formula; symmetry; method; remark; energy relative to the composition-weighted average of Cs2MnF2Cl4 and K2MnF2Cl4 in their I4/mmm forms [meV per atom]
CsKMnF2Cl4; I-4m2, tetragonal; r²SCAN; doubtful: the cell and its end members may not have kept one structure; 14.52